Calculated properties

Mo (space group Im-3m), cleavage along a (100) plane doped with Al at Mo sites, Al areal density 2.52 nm⁻², i.e. 1 per 4 in-plane primitive cells, uncharged cell, interlayer spacing 1.58 Å at the cut by RPBE on rescaled r2SCAN geometries (remark: the same calculation in r2SCAN missed its lab check; may be of another magnetic state) -> change in the relaxed work of separation per Al atom (its segregation energy from the crystal to the new surface, negative if it embrittles) -1.16 eV, relative change in the relaxed work of separation (from the pure crystal's) -7.8 %